{"formula": "B4AsSb3", "sg": "Cm", "case": "P = 0.5 GPa", "xc": "DFT (PBEsol)", "volume [Å³ per atom]": 16.7}
{"formula": "W3Ge2Si4", "sg": "Cm", "case": "ε_biax = +1.5% in the (001) plane", "xc": "DFT (PBEsol)", "density of states within about 0.2 eV of the Fermi level [states/eV per atom]": 0.153}
{"formula": "HfTiNb2N4", "sg": "P2/m", "case": "+1.5% biaxial strain in the (001) plane", "xc": "r2SCAN+rVV10", "calculated band gap [eV]": 0.00}
{"formula": "ZnSnN2", "sg": "R3m", "xc": "AM05", "remark": "without LO-TO splitting", "highest zone-center phonon frequency [cm⁻¹]": 621}